Calculated properties

When a (0001)-oriented rhombohedral ZrY$_3$O$_6$ surface (R-3, #148) is calculated with band alignment in G0W0 (on r²SCAN's bands) (remark: about 0.4 eV less on a face of like energy; the crystal distorts in a learned potential), the IP (G0W0) is 3.78 eV and the G0W0 electron affinity of the most stable surface is 2.87 eV.